Formula; Symmetry; Method; Result
Ac1 Np1 O2 P1; Cmcm; DFT-HSE06; calculated gap of one spin 1.21 eV
In1 Pt2 Sb1; Pbcm; DFT-r2SCAN; states at Fermi level with spin-orbit coupling 0.38 per eV per atom
Rb3Ac(AsO4)2; P-3m1; DFT-r2SCAN; volume 19 Å³ per atom
Ba1 Ge3 Pd5; Cmcm; DFT-r2SCAN; "unscreened plasma energy of free electrons 3.16 eV; least unscreened plasma energy over polarisations 2.77 eV; lowest plasmon 12.15 eV; plasmonic quality −ε1/ε2 at 633 nm 0.18; sunlight absorbed by an opaque piece 41 %; daylight through a 10 nm film 29 %"